## L10 TaIr
GGA-PBEsol results
θD from the mean sound velocity: 330.2 K

## LaRh2Zn3 in P6/mmm
SevenNet-l3i5 (machine-learned potential) results
C44: 49.64 GPa
Voigt-Reuss-Hill Poisson ratio ν_VRH: 0.435
isotropic aggregate VP: 4.086 km/s
polycrystalline shear wave velocity: 1.388 km/s
θD from the mean sound velocity: 179.0 K